DFT results

Task: estimate the DFT (r2SCAN) result for Ag₂Ba₃Sb₄ (C2/m, no. 12) (+3% [001]/[010] shear strain).
Answer: calculated VBM–CBM gap 0.00 eV

Q: What does optB86b-vdW give for PSiZr₃ (Cmcm, no. 63)?
A: The electronic density of states near the Fermi level (within about 0.2 eV) is 0.680 states/eV per atom.

Task: estimate the DFT (r2SCAN) result for KLa₂NbO₆ (R3, no. 146) (remark: doubtful).
Answer: electron effective mass 3.58 m₀

Q: What does DFT-PBEsol give for MgPbSe₄Sn₂ (P2/m, no. 10) (+3.6% [100]/[010] shear strain)?
A: The total energy per atom referenced to zero strain is 2.902 meV atom⁻¹ and the τ is 1.016 GPa.

Task: estimate the DFT (r2SCAN) result for AgAu₅In₂ (Pmm2, no. 25).
Answer: atomic volume 18.4 Å³/atom

Task: estimate the r2SCAN+rVV10 result for rhombohedral graphite (C) (R-3m) (+1.5% uniaxial strain along [11-20]).
Answer: calculated VBM–CBM gap 0.00 eV
In experiments on unstrained C (diamond, Fd-3m), the band gap is 5.33 eV (indirect).

Q: What does hybrid DFT (HSE06) give for Au₈TaZr₃ (Immm, no. 71) (remark: doubtful: it includes the strain energy of another functional's geometry)?
A: The ΔEf is -0.42 eV per atom.

Task: estimate the rev-vdW-DF2 result for TiSi (titanium monosilicide) (P4/mmm, no. 123) (remark: doubtful).
Answer: avg. Fermi velocity vF 4.852 10⁵ m/s